First-principles data

compound; system; theory; remark; result
free-standing (-111) slab of monoclinic (P21/c) HfO2 with 5 cation layers; clean surface, 1×2 supercell; r2SCAN+rVV10; not checked against measurements; "average surface M–O_2c bond length 1.97 Å; average net atomic charge (Bader) of surface oxygen with 2 cation neighbors -1.21 e; average surface M–O_3c bond length 2.13 Å; average net atomic charge (Bader) of surface oxygen with 3 cation neighbors -1.33 e; average surface M–O_4c bond length 2.18 Å; average net atomic charge (Bader) of surface oxygen with 4 cation neighbors -1.35 e"
free-standing (111) slab of monoclinic (P21/c) ZrO2 with 4 cation layers; clean surface; r2SCAN+rVV10; not checked against measurements; "average surface M–O_2c bond length 2.01 Å; average net atomic charge (Bader) of surface oxygen with 2 cation neighbors -1.26 e; average surface M–O_3c bond length 2.16 Å; average net atomic charge (Bader) of surface oxygen with 3 cation neighbors -1.34 e; average surface M–O_4c bond length 2.22 Å; average net atomic charge (Bader) of surface oxygen with 4 cation neighbors -1.35 e"
free-standing (100)-oriented anatase TiO2 film (I41/amd, 8 cation layers thick); clean surface; r2SCAN+rVV10; not checked against measurements; "average surface M–O_2c bond length 1.83 Å; average net atomic charge (Bader) of surface oxygen with 2 cation neighbors -1.03 e; average surface M–O_3c bond length 2.00 Å; average net atomic charge (Bader) of surface oxygen with 3 cation neighbors -1.25 e"
a free-standing (001) film of 8 cation layers cut from tetragonal (P42/nmc) Hf0.5Zr0.5O2; indexed on a 3.6 × 3.6 × 5.2 Å cell, Hf and Zr in alternate planes, in-plane lattice relaxed, with areas as cut, bare; r2SCAN+rVV10; "not checked against measurements; the film left that phase as it relaxed, and what it became depends on the search"; "average surface M–O_2c bond length 1.98 Å; average net atomic charge (Bader) of surface oxygen with 2 cation neighbors -1.24 e; average surface M–O_4c bond length 2.22 Å; average net atomic charge (Bader) of surface oxygen with 4 cation neighbors -1.36 e"
(110)-cut slab of alpha-PbO2-type SnO2 (Pbcn) with 3 cationic layers and vacuum on both sides; Miller indices referred to a 4.7 × 5.7 × 5.2 Å cell, clean surface; r2SCAN+rVV10; not checked against measurements; "average surface M–O_2c bond length 2.00 Å; average net atomic charge (Bader) of surface oxygen with 2 cation neighbors -1.19 e; average surface M–O_3c bond length 2.06 Å; average net atomic charge (Bader) of surface oxygen with 3 cation neighbors -1.27 e"
freestanding (001)-oriented rutile GeO2 (P42/mnm) film 9 cation layers thick; clean surface; r2SCAN+rVV10; not checked against measurements; "average surface M–O_2c bond length 1.88 Å; average net atomic charge (Bader) of surface oxygen with 2 cation neighbors -1.17 e"
unsupported ultrathin film of alpha-phase Al2O3 (corundum, R-3c) consisting of 3 cation layers parallel to (11-20); Miller indices referred to a 4.8 × 4.8 × 13.0 Å cell, clean surface; r2SCAN+rVV10; "not checked against measurements; it may have no barrier to the lower form; only metastable"; "average surface M–O_2c bond length 1.72 Å; average net atomic charge (Bader) of surface oxygen with 2 cation neighbors -1.62 e; average surface M–O_3c bond length 1.84 Å; average net atomic charge (Bader) of surface oxygen with 3 cation neighbors -1.65 e; average surface M–O_4c bond length 1.97 Å; average net atomic charge (Bader) of surface oxygen with 4 cation neighbors -1.68 e"